DFT results

- PdSn4(110) surface in Ccce, 11.2 Å thick film: r2SCAN meta-GGA surface energy per unit area 0.55 J m-2
- Ti2AgIn(110) surface in P4mm, 4.6 Å thick film: DFT-LDA surface energy per unit area 1.39 J m-2